We ran PBE0-D3(BJ)//ωB97X-D3(BJ) on the gas-phase dissociative electron attachment e⁻ + SbH2Me → SbHMe⁻ + H (remark: not checked against measurements) and found that its thermodynamic threshold energy at 0 K is 1.69 eV.

When the gas-phase dissociative ionization e⁻ + HfCp2F → HfCpF⁺ + Cp + 2 e⁻ is calculated with PBE0-D3(BJ)//ωB97X-D3(BJ) (remark: not checked against measurements), the thermodynamic threshold energy at 0 K is 10.87 eV.

When the gas-phase electron-impact dissociative ionization Os(OH)2 + e⁻ → OH⁺ + Os(OH) + 2e⁻ is calculated with ωB97M-V//ωB97X-D3(BJ) (remark: not checked against measurements; a ground state's spin is unsure), the thermodynamic threshold energy at 0 K is 17.32 eV.

We ran r2SCAN-D4//ωB97X-D3(BJ) on ion-pair production in the gas phase (e + AuCl(C2H4) → Au(C2H4)⁺ + Cl⁻ + e) (remark: not checked against measurements) and found that its thermodynamic threshold energy at 0 K is 7.94 eV.